monoclinic Hf1 O6 Si1 Sn1 in P2 | DFT-PBEsol (remark: doubtful: the cell and its end members may not have kept one structure) | energy of mixing from SnSi2O6 and SnHf2O6 in the C222 structure -2.829 meV/atom